| Formula | Space group | System | Theory | Result |
|---|---|---|---|---|
| C14H16Cl2N2O6 | P-1 | at 2 GPa | r2SCAN+D3(BJ) | maximum distance from N to its first-shell neighbors 1.018 Å; dilatation ΔV/V -10.26 % |
| FeCaSrN₂ | C2/m | -1.5% uniaxial strain along [100] | HSE | maximum distance from N to its first-shell neighbors 1.958 Å; mean transverse strain ε_trans 0.232 % |